- TaFe4Zn in F-43m: HSE (remark: doubtful) bulk elastic modulus 126 GPa
- Ir2Co8NiRh in C2: PET-OMat-S (machine-learned potential) bulk elastic modulus 160 GPa
- Pt5AgSe in P4/mmm: GGA-PBEsol bulk elastic modulus 197 GPa
- pyrite-type PbO2 in Pa-3: vdW-DF3-opt1 bulk elastic modulus 152 GPa; vs experiment: PbO2 (P42/mnm): bulk modulus 170 GPa
- Lu4Co2Sn5 in C2/m: MACE-MPA-0 (machine-learned potential) bulk elastic modulus 75 GPa
- Se in P2_1: PET-OMAD-S+D3(BJ) (machine-learned potential) (remark: doubtful) bulk elastic modulus 32 GPa; vs experiment: Se (phase not stated): bulk modulus 9.1 GPa (measurement temperature between 1 and 300 K)
- Cu2InAlSe4 in Aem2: PET-OMat-S (machine-learned potential) bulk elastic modulus 56 GPa
- HfSe2 in P6_3/mmc: rev-vdW-DF2 bulk elastic modulus 37 GPa
- Be3HgS4 in P-43m: r²SCAN bulk elastic modulus 86 GPa
- MgTaAg6 in P4/mmm, lattice fixed to that of MgTaPd6: EAM (force field) bulk elastic modulus 165 GPa
- Mg2Hg2SSe3 in P3m1: HSE bulk elastic modulus 52 GPa
- Li9NSe3 in Pm-3m: GGA-PBEsol bulk elastic modulus 44 GPa
- Rb2SnBr2I2 in I4/mmm, on the lattice of Rb2GeBr2I2: PET-OMAD-S (machine-learned potential) bulk elastic modulus 24 GPa
- Nb2Ru3IrCo2 in Pmm2: SevenNet-0 (machine-learned potential) bulk elastic modulus 231 GPa
- Mn2SeTe in P3m1: DFT-LDA (remark: not the ground state) bulk elastic modulus 47 GPa
- Ta3Pd2PtIn3 in P-62m: GGA-PBEsol bulk elastic modulus 178 GPa